## Ge(100)-p(2×2) (clean, buckled dimers), F atom (bonded to Ge of the surface; one of 2 alike) of the adsorbed product of the step WF5* → WF4* + F* (earlier: WF6 dissociates at its bond to F), coverage 0.78 per nm²
r2SCAN+rVV10 results
remark: the product may have lower forms
F–Ge(surf) bond length: 1.76 Å
z − z(top heavy atom of the adsorbate-free surface): 1.1 Å